RPBE//r²SCAN+rVV10 run on amorphous SiO2 surface with 4.1 OH nm⁻², etch step (*O)3Si(OH) + HF(g) + NH3(g) → (*O)3SiF + H2O(g) + NH3(g) (HF replacing OH, with NH3 as the proton's relay), at a site where one Si atom starts bonded to O at 1.60, O at 1.63, O at 1.64, O at 1.64 Å, 1.45 nm² cell (remark: not checked against measurements; one patch of a glass that a learned potential made; one site of one small amorphous model; the surface is metastable, as it has a lower form) finished: initial-state coadsorption energy E_coads for both molecules (negative values indicate binding) = -1.20 eV, reaction energy from the separated reactants to the separated products = -0.32 eV, E(adsorbed products) − E(separated reactants) = -0.28 eV, combined desorption energy of the two gas-phase products = -0.04 eV
r²SCAN+rVV10 run on Si(100)-(2×1), with one H on each dimer atom, etch step (*Ge)(*Si)(*SiH)SiF + HF(g) + H2O(g) → (*Si)(*SiH)SiF2 + *GeH + H2O(g) (HF breaking the Si-Ge back bond, with H2O as the proton's relay; Ge in place of one of the site's Si neighbours), 1.18 nm² cell (remark: not checked against measurements) finished: initial-state coadsorption energy E_coads for both molecules (negative values indicate binding) = -0.91 eV, reaction energy from the separated reactants to the separated products = -0.73 eV, E(adsorbed products) − E(separated reactants) = -1.08 eV, desorption energy (E_des) of the gas-phase product = 0.35 eV